[r2SCAN meta-GGA] ZnHgO2 (space group C2/c), -4.5% biaxial strain in the (001) plane, other dimensions held: ⟨dNN⟩ = 1.987 Å, minimum first-shell distance around Hg = 1.971 Å, longest Hg–neighbour distance in the first coordination sphere = 1.971 Å
[LDA+U] GdLuCo2Si2 (space group Imma): calculated energy gap = 0.00 eV